Formula & Space group & Case & Method & Remark & Isotropic ¹⁰¹Ru hyperfine coupling a [MHz] & Axial ¹⁰¹Ru hyperfine coupling b (A∥ = a + 2b) [MHz] \\
\hline
tetragonal SrTiO3 & I4/mcm & Ru on Ti's site, charge -1, spin 1/2, about C4h symmetry, nucleus: Ru with 6 O at 1.99 to 2.03 Å, part of the defect and with the most spin & DFT-HSE06 & transition-metal guests' couplings missed their lab check; some of the distortion may be the host's own; the orbital term is left out, and may be large & 79.9 & 35.9 \\
rutile GeO2 & P42/mnm & Ru on Ge's site, charge +1, spin 3/2, about D2h symmetry, nucleus: Ru with 6 O at 1.91 to 1.94 Å, part of the defect and with the most spin & r²SCAN on HSE06 geometries & transition-metal guests' couplings missed their lab check; the orbital term is left out, and may be large & 60.5 & -1.51 \\